In2GaAlAs3P [Cm]; PBE+D3; mean electron effective mass: 0.05 m_e
In₂NbSbO₈ [Cm]; DFT (r2SCAN); mean electron effective mass: 0.38 m_e
LaSnAlTiO₆ [F4̄3m]; SCAN; mean electron effective mass: 1.51 m_e
AlB₃N₄ [Pmm2], at 4 GPa; GFN1-xTB (tight binding); mean electron effective mass: 1.08 m_e
Sr₂HgCrS₄ [P4/mmm], +4.5% shear strain between [001] and [100]; DFT-PBEsol (remark: doubtful); mean electron effective mass: 0.53 m_e
Cs2NiO2 [I4/mmm]; DFT-PBEsol; mean electron effective mass: 3.93 m_e
Mg₃Zn₄S₃Se₄ [Imm2]; vdW-DF-cx; mean electron effective mass: 0.16 m_e
Sn₂GeSiO₈ [Pm], +1.5% biaxial strain in the (001) plane; PBE+D3(BJ); mean electron effective mass: 0.19 m_e
KMgSb [P4/nmm]; DFT-PBEsol; mean electron effective mass: 0.28 m_e
YAl₃B₂N₆ [P3m1]; DFT-PBEsol; mean electron effective mass: 1.49 m_e
Bi₂SSeTe, isolated sheet; DFT (LDA); mean electron effective mass: 0.10 m_e
Al₃As₂Sb [Cm]; PBEsol+D3(BJ); mean electron effective mass: 0.09 m_e